MoPt2-type VPt2 [Immm]
functional: LDA
density of states within about 0.2 eV of the Fermi level: 0.685 states/eV per atom
mean Fermi velocity: 4.636 10⁵ m/s

Ca2MgRhO6 [R-3], -3.6% biaxial strain in the (0001) plane
functional: r2SCAN
remark: not the ground state
lattice constant a: 5.306 Å
lattice constant c: 13.54 Å
density: 4.579 g/cm³
mean distance to the nearest neighbour: 1.982 Å
shortest distance from Ca to its first shell of neighbours: 2.281 Å
longest distance from Ca to its first shell of neighbours: 2.281 Å

Fe7Co5PtNi [P4mm], at 20 GPa
functional: PBEsol
calculated band gap: 0.0 eV

orthorhombic Mn3Al3SiGe2 [Aem2, orthorhombic]
functional: MS2
remark: doubtful: it includes the strain energy of another functional's geometry
energy relative to the Fmm2 order: -2.111 meV/atom